Calculated properties

According to DFT-r2SCAN, rhombohedral RhNi2CoSc4 (space group R-3m, rhombohedral) has a field gradient Vzz (Co) of 0.49 ×10²¹ V/m², a field gradient's asymmetry (Co) of 0.00, a quadrupole coupling size (Co) of 4.94 MHz, a highest NQR line (Co) of 1.06 MHz, a field gradient Vzz (Ni) of 0.03 ×10²¹ V/m² and a field gradient Vzz (Rh) of -0.91 ×10²¹ V/m². According to DFT-r2SCAN, orthorhombic CuDyS2 (space group Pnma, orthorhombic) has a field gradient Vzz (Cu) of -2.98 ×10²¹ V/m², a field gradient's asymmetry (Cu) of 0.02, a quadrupole coupling size (Cu) of 15.9 MHz and a highest NQR line (Cu) of 7.93 MHz. At the DFT-r2SCAN level, cubic Zn4IrLu (space group F-43m, cubic) shows a field gradient Vzz (Lu) of 0.00 ×10²¹ V/m², a field gradient Vzz (Ir) of 0.00 ×10²¹ V/m², a field gradient Vzz (Zn) of -1.59 ×10²¹ V/m², a field gradient's asymmetry (Zn) of 0.00, a quadrupole coupling size (Zn) of 4.68 MHz and a highest NQR line (Zn) of 1.41 MHz. According to DFT-r2SCAN, Ra2LaPaO6 (space group Fm-3m) has a field gradient Vzz (Ra) of 0.00 ×10²¹ V/m², a field gradient Vzz (La) of 0.00 ×10²¹ V/m², a field gradient Vzz (Pa) of 0.00 ×10²¹ V/m², a field gradient Vzz (O) of -3.16 ×10²¹ V/m², a field gradient's asymmetry (O) of 0.00 and a quadrupole coupling size (O) of 1.96 MHz.